DFT results

Mn substituting for Al at the Σ3 (112)[1-10] symmetric tilt grain boundary in CsCl-type IrAl, one solute atom per 0.88 nm² by r2SCAN meta-GGA (remark: not checked against measurements) => impurity segregation energy at the most favourable site with respect to a substitutional lattice site in bulk IrAl (negative = exothermic) -0.06 eV